Calculated properties

r2SCAN meta-GGA predicts that CaHf4Ge4 [P21/c] has a mass density of 9.78 g/cm3, an E_hull (compound itself excluded from the hull) of 41 meV atom⁻¹, an energy of cohesion of 5.50 eV atom⁻¹ and a DOS at EF of 0.59 per eV per atom.